First-principles data

AuCuSn₃ in P-1
functional: DFT (PBEsol)
density of states within about 0.4 eV of the Fermi level: 0.430 states/eV per atom

FeCo₂Ni₂ in I4mm, Au_Ni defect (next to 4 Fe and 8 Ni), x_Au = 25%
functional: rev-vdW-DF2
density of states within about 0.4 eV of the Fermi level: 1.053 states/eV per atom
spin polarisation near the Fermi level: -54.50 %
net spin moment of the cell: 13.28 μB
largest spin moment on one atom: 2.625 μB

Hf₃Ta₃Ir₁₀ in P2/m
functional: hybrid DFT (HSE06)
density of states within about 0.4 eV of the Fermi level: 0.340 states/eV per atom

Y₅Ge₃ in P6₃/mcm
functional: BLYP
density of states within about 0.4 eV of the Fermi level: 0.647 states/eV per atom